First-principles data

When a free-standing cubic (P-43m) HfO2(111) slab with 5 cation layers (at -4.5% biaxial strain, bare, held to its symmetry) is calculated with r²SCAN+rVV10 (remark: not checked against measurements; keeps its phase only while its symmetry is held), the surface stress f along the 6.84 Å cell axis (f > 0 for tension) is 4.82 N/m, the surface stress perpendicular to the 6.84 Å cell edge (tensile positive) is 4.80 N/m and the magnitude of the surface shear stress along the 6.84 Å cell edge is 0.01 N/m.